DFT results

According to DFT (PBEsol), HfMoSi in Pnma has a lattice constant a of 6.902 Å, a lattice constant b of 3.455 Å, a lattice constant c of 8.136 Å, a density of 10.36 g/cm³, a mean distance to the nearest neighbour of 2.566 Å and a shortest distance between two atoms of 2.494 Å. At the DFT (r2SCAN) level, a lead dopant on a titanium site (next to 1 C and 5 N) in Hf3Ti3C2N4 in Cm (on 1 of 9 sublattice sites) shows a lattice constant a of 10.53 Å, a lattice constant b of 3.174 Å, a lattice constant c of 8.976 Å, a mean distance from the doped site to its 6 nearest neighbours of 2.436 Å and a change in volume per atom of 3.715 %.